DFT results

Compound & Space group & System & Method & Net spin on the atom (in its Voronoi cell) [electrons] \\
\hline
baddeleyite-type HfO2 & - & Sr_Hf-W_Hf associate, charge -2, spin 1, about C1 symmetry, nucleus: Hf with 7 O at 1.95 to 2.35 Å, 3.43 Å from the atom with the most spin & r2SCAN on HSE06 geometries & 0.019 \\
4H-CSi & P6_3mc, no. 186 & pair made of a vanadium-for-Si substitution and a vacant C site, 4H polytype, charge +1, spin 1, on the hexagonal site of C and the hexagonal site of Si, about C3v symmetry, nucleus: Si with 4 C at 1.88 to 1.91 Å, 5.23 Å from the atom with the most spin, mean of 6 alike & PBEsol on HSE06 geometries & 0.006 \\